{"compound": "AlGeTa6", "space_group": "Pm-3", "method": "rev-vdW-DF2", "electronic density of states near the Fermi level (within about 0.4 eV) [states/eV per atom]": 1.068}
{"compound": "Al5MoNbTi", "space_group": "P4/mmm", "system": "neutral vacancy on the Al sublattice (V_Al) (next to 6 Al, 2 Mo, 2 Nb and 2 Ti), 32-atom cell", "method": "BEEF-vdW", "electronic density of states near the Fermi level (within about 0.4 eV) [states/eV per atom]": 0.586}